* gas-phase ion-pair formation e⁻ + Mo(CO)5(SMe2) → Mo(CO)5⁻ + Me2S⁺ + e⁻: ωB97M-V//ωB97X-D3(BJ) (remark: not checked against measurements) thermodynamic threshold (T = 0 K) 8.12 eV
* α-AlF₃(011̄2) with one extra AlF₃ formula unit, added Al atom (originally bonded to 5 F) carrying 2 tfac (the surface has 2 F fewer; tfac = trifluoroacetylacetonate), surface unit cell of 1.92 nm²: r²SCAN+rVV10 q_Bader(Al) 2.62 e, total Bader charge of the ligands -1.68 e, outward relaxation of the Al atom 0.57 Å, d_min(Al–surface) 1.74 Å, number of bonds still linking the Al atom to the surface 2
* non-crystalline In–Ga–Zn oxide with [In]:[Ga]:[Zn] = 1:2:1, In atom (with a share of the trapped electrons; neighbours O at 2.12 and 2.40 Å; nearest metal Zn at 3.06 Å; 2.96 Å from the defect) at interstitial H (charge -1; as a hydroxyl; nearest metals Ga at 2.4 Å, Zn at 2.6 Å, In at 3.0 Å, Ga at 3.1 Å and Ga at 3.5 Å): HSE06 on r²SCAN geometries (remark: such values missed their lab check, which had only other elements; a learned potential made the glass; it may ionize in a larger cell; metals trap two of the electrons, and in HSE06 such forms are almost never as stable as charge +1) QCC C_Q for In-115 -416 MHz, EFG asymmetry parameter η 0.54
* alpha-Al₂O₃, C dopant on an Al site paired with a Cl dopant on an O site, ground-state structure at each charge state q: DD-r²SCAN (remark: not checked against measurements) relaxation volume for q = +2, E_F at the VBM 14.2 Å³, relaxation volume of the defect with charge +2, electron chemical potential at the CBM 30.3 Å³, dΔE_f/dε for (001) in-plane biaxial strain (positive in tension), q = +2, ε_F = 0 at the VBM 9 meV/%, lowest slope of formation energy vs. tensile strain among defect orientations, uniaxial stress along [100], charge +2, Fermi level at the valence band maximum -36 meV/%, upper limit over orientations of the formation energy vs. tensile strain slope, uniaxial stress along [100], charge +2, Fermi energy at the valence band edge 73 meV/%
* orthorhombic-phase (100) Hf₀.₅Zr₀.₅O₂ on top of a-SiO₂, interstitial H (charge -1; 0.4 Å into the amorphous SiO2 from the interface; nearest its centre are H at 0.0 Å, Si at 1.6 Å and Zr at 2.1 Å) in a stack: PBEsol on HSE06 geometries (remark: atoms' shifts narrowly missed their lab check; one small model of the interface; the alloy is an ordered stand-in) defect-induced Si 2p core-level binding energy shift (initial-state approximation, single atom at 3.6 Å from the defect centre, higher-valued of 2 groups there) -0.27 eV
* indium zinc oxide (amorphous, 1 In per 1 Zn), In atom (with a share of the trapped electrons; neighbours O at 2.11, 2.22, 2.27 and 2.34 Å; nearest metal Zn at 2.57 Å; 1.97 Å from the defect) at an O vacancy with one H 2.0 Å away (charge -1; as H on metal; the missing O was bonded to 3 In and 1 Zn; the metals nearest to the vacant site are Zn at 1.5 Å, In at 2.0 Å, In at 2.3 Å, In at 2.8 Å and In at 3.0 Å): HSE06 ΔSCF on r²SCAN geometries (remark: not checked against measurements; a learned potential made the glass; it may ionize in a larger cell; metals trap two of the electrons, and in HSE06 such forms are almost never as stable as charge +1; without the cell's charged background, about 0.2 eV higher per unit of positive charge) In 3d core-level binding energy shift relative to the In average in the defect-free film -0.54 eV
* non-crystalline In–Ga–Zn oxide with [In]:[Ga]:[Zn] = 5:1:6, O atom (bonded to 1 In and 3 Zn; 3.56 Å from the defect) at interstitial H (charge -1; as a hydroxyl; nearest metals Zn at 2.3 Å, Zn at 2.4 Å, Zn at 2.5 Å, In at 2.9 Å and Zn at 2.9 Å): LAK on r²SCAN geometries (remark: such values missed their lab check; a learned potential made the glass; it may ionize in a larger cell; metals trap two of the electrons, and in HSE06 such forms are almost never as stable as charge +1; includes a lasting rearrangement of the glass) NQCC C_Q for ¹⁷O -1.64 MHz
* lone Ni adatom at a step of Pt(100) whose edge runs along a close-packed row: RPBE (remark: the same calculation in r2SCAN+rVV10 missed its lab check on barriers) hop barrier on the terrace at the top of the step 0.889 eV, hopping activation energy along the base of the step 0.623 eV, step-descent barrier by hopping, from the upper step edge 0.940 eV, step-edge (Ehrlich–Schwoebel) barrier for interlayer hopping, descent saddle minus terrace saddle 0.071 eV, step-edge exchange barrier for downward transport, referenced to the adatom at the upper edge 0.817 eV, Ehrlich–Schwoebel barrier for exchange (step-descent saddle energy minus terrace saddle energy) -0.051 eV
* pristine monoclinic HfO₂(001), C atom (bonded to H and 2 C; one of 3 alike) of intact adsorbed pyridine, at a coverage of 0.95/nm²: HSE06 ΔSCF on r²SCAN+rVV10 geometries (remark: not checked against measurements; the surface is metastable, as it has a lower form; a bond of the surface opens) C 1s XPS binding-energy shift relative to C bonded to H and 2 C in pyridine vapour, averaged over 3 such atoms 0.35 eV
* 4H-SiC, P dopant on a C site paired with a P dopant on a Si site, 4H polytype, charge +1, spin 1/2, on the hexagonal site of C and the quasi-cubic site of Si, about Cs symmetry, nucleus: P with 3 C at 1.79 to 1.80 Å and 1 P at 2.20 Å, part of the defect and with the most spin: DD-PBE0 on HSE06 geometries (remark: this charge is never the stable one; the isotropic part lacks core polarization) ³¹P isotropic hyperfine interaction a_iso 99.5 MHz, b(³¹P) (A∥ = a + 2b) 86.1 MHz
* hydroxylated rutile SnO₂(110), 4.7 OH_t and 4.7 OH_b per nm², Ga atom (in C4H10Ga; bonded to 2 C, and to 2 O of the surface) of the adsorbed product of the step O-H* + GaEt3 → O-GaEt2* + C2H6, at a coverage of 0.78/nm²: HSE06 ΔSCF on r²SCAN+rVV10 geometries (remark: not checked against measurements; the product may have lower forms) Ga 2p3/2 core-level binding-energy shift relative to Ga bonded to 3 C in gaseous GaEt3 -0.65 eV
* pristine Ir(111), ordered monolayer of the carboxylic acid C12H24O3 (R-COOH → RCOO* + ½ H2, R = 11-hydroxyundecyl): BEEF-vdW on rev-vdW-DF2 geometries (remark: not checked against measurements; a thicker slab probably binds a little more strongly; a small difference, which magnifies errors) energy change per molecule added on taking the packing density from 3.93 to 4.49 per nm² (negative if energy is released) -1.2 eV, energy change per molecule added on taking the packing density from 4.49 to 5.24 per nm² (negative if energy is released) -0.1 eV